| Formula | System | Method | Shortest distance from the molecule's H to the surface's W [angstrom] | Precursor Hf height above the top non-hydrogen atom of the undisturbed layer [angstrom] | q_Bader of the adsorbed molecule [e] |
|---|---|---|---|---|---|
| bare W(110) | tetrakis(dimethylamido)hafnium adsorbed on a full inhibitor layer of 3-hexyne (bound by hexyne → C6H9* + ½ H2; 3.4 per nm²), less one molecule per cell,, 1.48 nm² cell | r2SCAN+rVV10 | 3.13 | 2.3 | 0.00 |